Computed values

According to r²SCAN, a configurationally random alloy of Nb₀.₇₅Mo₀.₂₅ [Im-3m] has a ΔH_mix of -50.5 meV atom⁻¹, a regular-solution interaction parameter of -0.269 eV per shared site, a ρ of 8.98 g cm⁻³ and a V/V_Vegard − 1 of -0.4 %.
According to r²SCAN, the Naᵢ-C_O complex in alpha-quartz silica has an E(0/1−) - E_VBM of 3.52 eV.
According to r²SCAN, neutral V_Sc in ZnSc₄N₂S [P-6m2] (site 2g at 0 0 0.36, Sc-rich) has an E_f of 3.07 eV.
At the r²SCAN level, Y₄CrOS₆ (010) [Pmn2₁] (outermost layer 2 S, subsurface Y and YO, from the bulk band edges) shows an electron affinity of 4.06 eV.
According to r2SCAN with HSE06 band edges, V_Al in TmAl₃C₃ [P6₃/mmc] (site 4f at 1/3 2/3 0.63, in the growth that favours it most) has a defect formation energy at mid-gap of 4.16 eV.
According to r2SCAN with HSE06 band edges, Alᵢ in Al₄SiO₈ [C2/m] (remark: further charges may be stable) has a number of unpaired electrons in the +3 charge state of 0.00, a number of unpaired electrons in the +2 charge state of 1 and a number of unpaired electrons in the +1 charge state of 0.00.
According to r2SCAN+U, V₂SiO₄ (100) [Pnma] (outermost layer V, subsurface 2 O) has a displacement of surface vanadium atoms away from the middle of the slab of -0.32 Å.
At the r²SCAN level, Co₅Ga₆ (001) [Immm] (outermost layer Co, subsurface CoGa₂) shows an E_vac − EF of 4.50 eV.
At the DD-RSH-CAM level, F on O's site in Ba3P6O6N8 [P-3] (remark: further charges may be stable) shows an E(1+/1−) - E_VBM of 3.86 eV and an E_CBM - E(1+/1−) of 3.57 eV.
According to r²SCAN, Nb₃Se₄ (11-20) [P6₃/m] (outermost layer Se, subsurface Nb and NbSe) has an E_vac − EF of 3.72 eV.
At the r²SCAN level, HfNbO₄ (110) [I4₁md] (outermost layer 2 O, subsurface HfNb, from the bulk band edges) shows an ionization potential of 4.40 eV.
According to CCSD(T) embedded in RPA+, diffusion of interstitial Zn in orthorhombic disilicon dinitride oxide (charge state +2) (remark: this method missed its lab check) has a barrier height for migration in the [0 0 1] direction of 0.77 eV.
According to r2SCAN+rVV10, C₈H₁₁NO₇ (01-1) [P-1] (outermost layer H, subsurface O, a half layer of H, a half layer of H, H, NHO, H₂O and H₃O) has a surface energy per unit area of 0.23 J/m2.
At the HSE level, the Sr_Hf-F_O complex in baddeleyite-type hafnium oxide (remark: at or just beyond a band edge in HSE06) shows an E(1−/2−) - E_VBM of 5.76 eV and an E_CBM - E(1−/2−) of -0.07 eV.
At the r²SCAN level, a configurationally random alloy of Mg₂.₆₂₅Sn₀.₃₇₅N₂ [Ia-3] shows a formation energy from the elements of -0.67 eV/atom.
According to r2SCAN with HSE06 band edges, Fe on Zn's site in 4H-ZnS [P63mc] (site 2a at 0 0 0, in the growth that favours it most) has a defect formation energy at mid-gap of 0.26 eV.